r2SCAN meta-GGA gives interstitial O in amorphous In-Ga-Zn oxide (In:Ga:Zn = 5:1:3) (at a site where it rests at charge 0 as a peroxide ion, with O bonded to Ga at 2.03 Å, Zn at 2.14 Å, In at 2.37 Å, and O bonded to Zn at 2.13 Å, Zn at 2.21 Å, In at 2.31 Å) (remark: a learned potential made the glass; not checked against measurements, and a related check on crystals missed; a single hole may be bound too weakly; one site in one model) a U_eff of -0.22 eV.
r2SCAN+rVV10 gives wurtzite GaN with Gd on 16.7% of the cation sites ((0001) film at -2% biaxial strain, one quasi-random Ga40Gd8N48 cell) an average effective coordination number of Ga of 4.0, an average first-shell bond length of Ga of 1.944 Å, an average effective coordination number of Gd of 4.0, an average first-shell bond length of Gd of 2.226 Å, an average effective coordination number of N of 3.7 and an average first-shell bond length of N of 1.961 Å.
r2SCAN+rVV10 predicts that the reaction HfCl4 → HfCl3* + Cl* at a full inhibitor layer of (dimethylamino)trimethylsilane (bound by SiMe3(NMe2) → SiC5H14N* + ½ H2; 2.0 per nm²) on clean W(110) (1.48 nm² surface unit cell) (remark: the inhibitors move aside, over an unknown barrier) has a Bader charge on the reacting W atom in the transition state of 0.02 e, a Bader charge on the reacting Hf atom in the transition state of 1.88 e and a Bader charge on the reacting Cl atom in the transition state of -0.69 e.
HSE06-D3(BJ)//r2SCAN+rVV10 gives the etch step (*Br)2(*O)3AlBr → the surface without it + AlBr3(g) (AlBr3 leaving; once the site has reacted with 3 HBr) on bare α-Al2O3(0001) (1.37 nm² cell) (remark: the saddle covers only part of the step) a theoretical band gap of the thin slab at the transition state, including surface states of 5.09 eV.
DFT-LDA predicts that monoclinic (P21/c) Hf0.5Zr0.5O2 with Ge on 6.25% of the cation sites (clamped to the polar phase's (001) plane at +1% biaxial strain, in its own lowest orientation, one quasi-random Hf15Zr15Ge2O64 cell) (remark: not checked against measurements) has a total energy difference with respect to the Pca2_1 ferroelectric film of -40.3 meV per formula unit.
ωB97M-V without VV10//ωB97X-D3(BJ) gives gaseous Zr(SH) (name: (sulfanyl)zirconium) (remark: not checked against measurements; a ground state's spin is unsure) a mean static electronic polarisability of 20.1 Å^3.
ωB97M-V//ωB97X-D3(BJ) predicts that gaseous Ir(allyl)(CO) (name: (allyl)(carbonyl)iridium) has a positive-ion energy change on relaxing from the neutral's geometry of -0.21 eV and an anion relaxation energy (E_relaxed − E_neutral geometry) of -0.15 eV.
r2SCAN+rVV10 predicts that Pd(acac)2 adsorbed on α-cristobalite SiO2(101) with 4.9 single silanols per nm² (adsorbed as the whole molecule, 0.61 per square nanometre) has a min. d(H···O), H-bond with surface O-H as the donor of 1.75 Å, a largest change in C–O bond distance upon adsorption of 0.016 Å and a largest change in Pd–O bond distance upon adsorption of 0.012 Å.
RPBE gives HI adsorbed at the bare (100) facet of TiN (adsorbed as the whole molecule, 0.86 per square nanometre) (remark: the same calculation in r2SCAN+rVV10 missed its lab check; the program warned about an electronic state; at best metastable, as a reacted form is lower in r2SCAN+rVV10) an energy of adsorption, negative when adsorption is favorable of -0.03 eV.
HSE06 hybrid DFT predicts that wurtzite AlN alloyed with Mg and Ta at 8.33% and 4.17% of the cation sites, respectively (no applied stress, one SQS realization with cell contents Al42Mg4Ta2N48) (remark: this method missed its lab check) has a theoretical bandgap (counting any defect levels) of 4.28 eV.
r2SCAN + T-matrix and Boltzmann transport predicts that C on Ga's site in zinc-blende GaSb (F-43m) (charge +1, no free-carrier scattering) (remark: this method missed its lab check on dopants that give free carriers; the defect's scattering is probably a little low) has a defect density threshold for 10% suppression of κph at T = 300 K of 2.1e+19 per cm³ and a defect density threshold for 50% suppression of κph at T = 300 K of 3.6e+20 per cm³.
HSE06 on r2SCAN geometries predicts that an O atom (bonded to 3 In and 1 Ga; 3.56 Å from the defect) at an O vacancy (charge +2; the missing O was bonded to 4 In; nearest metals In at 2.1 Å, In at 2.3 Å, In at 2.7 Å, In at 2.9 Å and In at 3.2 Å) in In-Ga-Zn oxide (amorphous, 10:1:1 metal atomic ratio) (remark: such values missed their lab check; a learned potential made the glass) has a nuclear quadrupole coupling constant C_Q of ¹⁷O of 2.03 MHz.
DD-RSH-CAM predicts that a substitutional selenium impurity at the oxygen site in beta-gallium sesquioxide (4i lattice site, nearest-neighbour shell of 3 Ga atoms, mean separation 1.91 Å) (remark: this charge state isn't settled) has a shortest Se–Ga bond length, q = 0 of 2.28 Å and an off-centre displacement of the Se atom at charge 0 of 0.54 Å.
r2SCAN+rVV10//rev-vdW-DF2 predicts that the reaction Si2H6* + F* → SiH3SiH2* + HF* on Si-terminated C49-TiSi2(021) (axes a < c < b) (remark: not checked against measurements) has an energy change of the surface reaction, each species adsorbed on its own of 0.34 eV.
ωB97X-D3(BJ) predicts that gaseous SiCl3(dmp) (name: trichloro(3-dimethylaminopropyl)silane) has a smallest silicon–chlorine internuclear separation (central atom to ligand) of 2.037 Å, a max. central atom-ligand distance d(Si-Cl) of 2.061 Å, a Si(center)–C(ligand) distance of 1.856 Å, a silicon–nitrogen distance of 3.050 Å, a C-Si-Cl bond angle (min.) of 104 degrees and a max. bond angle C-Si-Cl of 117 degrees.
HSE06 hybrid DFT predicts that dangling bond on a silicon atom with two Si and one O nearest neighbors, in the vicinity of the Al2O3/Si(001) interface (0.6 Å into the Si from interface 1, the upper (001) face of Si against Al2O3, total charge +1, reaction: Si-H + H on an anion → bare Si + H2) (remark: one path at one site in one model; the end is hardly a minimum; this method missed its lab check) has a final-state energy relative to the isolated neutral dangling bond, gas-phase H2 and a hole at the Si VBM of -0.36 eV.
r2SCAN meta-GGA predicts that a Ga atom (bonded to 5 O; 3.61 Å from the defect) at an O vacancy (charge 0; the missing O was bonded to 1 In, 1 Ga and 1 Zn; nearest metals Ga at 1.6 Å, Zn at 1.6 Å, In at 2.0 Å, In at 3.5 Å and Ga at 3.6 Å) in In-Ga-Zn oxide (amorphous, 2:1:2 metal atomic ratio) (remark: not checked against measurements; a learned potential made the glass; with the core hole its sign may differ) has an initial-state Ga 1s core-level binding energy shift relative to the Ga average in the defect-free film of 0.13 eV and an initial-state Ga 1s core-level shift (CLS) from the same atom's binding energy in the pristine structure of -0.08 eV.
ωB97M-V/C-PCM//B3LYP-D4 predicts that the aqueous oxidation of the Ge-Si bond of GeH(SiH3)(OH)-SiH3 (a cluster model of SiGe) by HO2⁻ (3 further explicit waters, etchant at 1 mol/L, multistep oxidation) (remark: this method missed its lab check; ωB97M-V's barriers for Ge and SiGe are far above those from measured etch rates) has an activation free energy at 25 °C (largest rise from the reactants or any earlier minimum) of 26.9 kJ/mol and a base-10 logarithm of the per-bond Eyring rate in s⁻¹ at 25 °C and an etchant concentration of 1 mol L⁻¹ of 8.1.
LAK gives barium palladium phosphide (Ba2PdP3) (P21/c) (r2SCAN-optimized geometry with lattice parameters a < b < c) (remark: without dispersion, so weakly bound layers or chains may lie too far apart) an average Fermi velocity of 3.13 ×10⁵ m/s.
r2SCAN+rVV10 gives Cd single atom + V_Se(top) in free-standing 1H-WSe2 monolayer (landing site when arriving from above, periodic 80-atom sheet) an energy of the highest occupied state referenced to the atom-side vacuum level of -4.68 eV and an ε_LUMO relative to E_vac on the atom's side of -4.02 eV.
r2SCAN meta-GGA gives an O atom (bonded to 1 In, 1 Ga and 2 Zn; to 3 Zn without the defect; 2.38 Å from the defect) at interstitial H (charge -1; as H on metal; nearest metals Zn at 1.6 Å, Zn at 1.9 Å, Zn at 2.8 Å, Zn at 3.0 Å and In at 3.1 Å) in In-Ga-Zn oxide (amorphous, 2:1:3 metal atomic ratio) (remark: such values missed their lab check; a learned potential made the glass; the structure isn't a minimum in HSE06; usually not the lowest form at this charge) a nuclear quadrupole coupling constant C_Q of ¹⁷O of -2.96 MHz and a ηQ of 0.37.
detailed balance with unit sticking on optB88-vdW//rev-vdW-DF2 predicts that CH4 adsorbed on Mo(321) (remark: the same calculation in rev-vdW-DF2 missed its lab check on binding energies) has a log10 of the desorption rate constant in s⁻¹ at 200 °C of 11.6, a log10 of the desorption rate constant in s⁻¹ at 300 °C of 11.9 and a log10 of the desorption rate constant in s⁻¹ at 400 °C of 12.1.
HISS gives the boron–indium complex (B_Si–In_Si) in diamond cubic elemental silicon (Fd-3m) (M_tot = 1 μ_B at q = -1, M_tot = 0 μ_B at q = -2) (remark: the pair isn't bound at some charges) a configuration-coordinate difference ΔQ between the q = -1 and q = -2 equilibrium geometries of 1.66 amu^½ Å and a largest atomic displacement between the -1 and -2 charge states of 0.12 Å.
r2SCAN meta-GGA predicts that a Zn atom (bonded to 5 O; 4.00 Å from the defect) at an O vacancy holding one H (charge -1; as H on metal; the missing O was bonded to 4 Zn; nearest metals Zn at 1.9 Å, Zn at 2.1 Å, Zn at 2.1 Å, Zn at 2.8 Å and Zn at 3.0 Å) in In-Ga-Zn oxide (amorphous, 1:1:4 metal atomic ratio) (remark: such values missed their lab check; a learned potential made the glass; it may ionize in a larger cell; metals trap two of the electrons, and in HSE06 such forms are almost never as stable as charge +1) has a ⁶⁷Zn quadrupolar coupling constant C_Q of -19.5 MHz and a ηQ of 0.57.
LDA on r2SCAN+rVV10 geometries gives wurtzite AlN with Sc replacing Al at the 180° domain wall on (10-10) (IDB* boundary (zigzag), defect carrying charge 0, sheet density of one defect per 93 Å²) (remark: not checked against measurements) an energy of attraction between the defect and the domain wall (negative if they repel) of 0.092 eV and an absolute value of the defect energy difference between the two domains of 0.000 eV.
HSE06 hybrid DFT predicts that Hf0.75Zr0.25O2 in the tetragonal P42/nmc structure with Sr replacing 6.25% of the cations, charge-balanced by vacancies on 3.12% of the O sites (no applied stress, one SQS realization with cell contents Hf23Zr7Sr2O62) (remark: the same calculation in r2SCAN+rVV10 missed its lab check; the tetragonal cell is distorted, and is tetragonal only on average; linear only in small fields) has a tr(ε^S)/3 (static, relative) of 28.7, an ε_min^S (static, smallest principal value) of 26.7, a middle eigenvalue of the static dielectric tensor at fixed strain of 28.3 and a largest principal static dielectric constant at fixed strain of 31.2.
PBEsol (partly with r2SCAN force constants) + T-matrix and Boltzmann transport gives a substitutional potassium impurity at the aluminum site in wurtzite aluminium nitride (P63mc) (defect charge -2, concentration 1e20 cm⁻³, carrier-phonon scattering not included) (remark: the same calculation in r2SCAN missed its lab check on dopants that give free carriers; the defect's scattering is probably a little low) a κL (⊥ c, 300 K) of 111 W/m-K and a κL ∥ c at 300 K of 112 W/m-K.
HSE06 on r2SCAN geometries gives an O atom (bonded to 3 Ga at 1.87 to 1.93 Å) in In-Ga-Zn oxide (amorphous, 2:1:1 metal atomic ratio) (quenched structure 3, no defects) (remark: such values missed their lab check; a learned potential made the glass) a nuclear quadrupole coupling constant C_Q of ¹⁷O of 4.41 MHz.
r2SCAN+rVV10 predicts that the reaction BH3(g) → BH2* + H* (dissociative adsorption; BH2 goes to the As atom and H to the Si atom) at the two atoms of one dimer (bare Si and bare As) on clean Si(001) 2×1 (surface cell area 2.36 nm²) (remark: not checked against measurements; the adsorbed state is at another site) has an energy of adsorption before reaction, with negative values for bound states of -2.22 eV.
rev-vdW-DF2//r2SCAN+rVV10 gives the etch step (*N)2SiF2 + HF(g) + NH3(g) → (*N)SiF3 + *NH + NH3(g) (HF breaking the Si-N back bond, with NH3 as the proton's relay; once the site has reacted with 1 HF) on (10-10) surface of β-Si3N4 with 4.5 NH2 nm⁻² and 4.5 NH nm⁻² (surface unit cell of 1.32 nm²) (remark: r2SCAN+rVV10 missed its lab check on barriers; a higher saddle may lie on the way; a lower path may exist; the saddle covers only part of the step) a barrier height measured from the adsorbed state of 1.14 eV, a ΔETS (relative to the separated reactants) of -0.26 eV and an energy barrier of the back reaction from the adsorbed products of 1.06 eV.
PW6B95-D3(BJ)//ωB97X-D3(BJ) predicts that the reactant complex of the gas-phase oxidative addition Ni(CO)3 + SiH2Cl2 → Ni(SiH2Cl)Cl(CO)3 (singlet) (remark: not checked against measurements) has an enthalpy at 298 K with respect to the infinitely separated reactants of -16.9 kJ/mol.
HSE06 ΔSCF on r2SCAN geometries gives an indium-on-arsenic antisite in CuAu-I ordered In0.5Ga0.5As (P-4m2) (In and Ga in alternate (001) planes (the real alloy is mostly random), charge 0, atom: Ga with 3 As at 2.46 to 2.48 Å and 1 In at 2.53 Å, 2.5 Å from the defect) (remark: such values missed their lab check, which had only other elements; one k-point can split like atoms by about 0.3 eV) a Ga 2p core-electron binding energy shift (ΔCEBE) relative to the pristine lattice of -0.54 eV.